Simulation summary

crystal; symmetry; case; theory; electronic density of states near the Fermi level (within about 0.2 eV) [states/eV per atom]
Mo₄SnPN₂; P-6m2; on the lattice of Ti4SnPN2; vdW-DF3-opt1; 0.788